Within PBEsol, Sr2Mn2CP2 [C2/m] is found to have an electronic density of states near the Fermi level (within about 0.2 eV) of 0.638 states/eV per atom.

Within r2SCAN, CoPd4Ni2Cu [P4mm] (+1% biaxial strain in the (001) plane) is found to have an electronic density of states near the Fermi level (within about 0.2 eV) of 0.964 states/eV per atom, a spin polarization near the Fermi level of -68.44 %, a largest local spin magnetic moment μ_spin of 2.220 Bohr magnetons, an E(ε) − E(0) of 1.054 meV/atom and an average in-plane normal stress (+ tensile, − compressive) of 1.281 GPa.

Within r2SCAN, K2Fe2AlGaH12 [C2, No. 5] is found to have an effective mass of electrons of 1.37 m₀.

Within HSE06+D3, PbZnTe2 [R3m, No. 160] (ε_biax = +2% in the (0001) plane) (remark: without LO-TO splitting) is found to have a highest phonon wavenumber at q = 0 (without LO–TO splitting) of 205 cm-1.

Within HSE06, TiCrP [P-62m, No. 189] is found to have an electronic density of states near the Fermi level (within about 0.2 eV) of 0.311 states/eV per atom.

Ta2NbMo5 [I4/mmm] was studied in MS-PBEl, where its formation enthalpy equals -0.15 eV per atom.

aluminum selenide (Al2Se3) [Pna2_1, No. 33] ([100] axis strained uniaxially by +0.8%) was studied in r2SCAN, where its longest center-to-vertex distance in the Se coordination polyhedron equals 3.244 Å and its mean lateral strain ε_lat equals -0.175 %.

Within PBEsol, Sr4MgZnSb4 [Cm, No. 8] (ε_biax = +1.5% in the (001) plane) is found to have a calculated direct band gap of 0.699 eV.